DFT results

## polar o-HfO2 co-doped on the cation sublattice with Sr (3.12%) and Mo (3.12%), zero stress, one Hf30SrMoO64 special quasirandom structure (SQS)
r²SCAN+rVV10 results
effective coordination number of Sr: 6.8
mean bond length of Sr: 2.376 Å
effective coordination number of Hf: 6.7
mean bond length of Hf: 2.129 Å
effective coordination number of Mo: 6.0
mean bond length of Mo: 1.964 Å

## perovskite CaTiO3 with 6 Sr for Ca and 6 Hf for Ti in 8 formula units, one quasi-random cell, stress-free, space group P1
r²SCAN+rVV10 results
remark: not checked against measurements
effective coordination number of Sr: 8.8
largest displacement of Sr from its ideal site: 0.19 Å
mean bond length of Hf: 2.071 Å
shortest bond of Hf: 2.032 Å
effective coordination number of Hf: 6
largest displacement of Hf from its ideal site: 0.05 Å